Calculated properties

- monoclinic ordered Mg0.5Cd0.5Te0.5S0.5 [Cm]: hybrid DFT (HSE06) (remark: doubtful: it includes the strain energy of another functional's geometry) energy of mixing from MgCdTe2 and MgCdS2 in the Cm structure 50.80 meV/atom